With r2SCAN+D3(BJ)-ATM+SOC, we obtain for Sb-site Ge (site 5 of 5) in In2Al6As3Sb5 [R3m] (substituted fraction x = 1/15) (remark: doubtful: it includes the strain energy of another functional's geometry) a substitution energy of 0.9 eV.